1. trigonal Sc2NiAl3 (P-3m1): DFT-PBE (remark: doubtful: it includes the strain energy of another functional's geometry) energy of mixing from ScAl and NiAl in the Pm-3m structure 138.4 meV/atom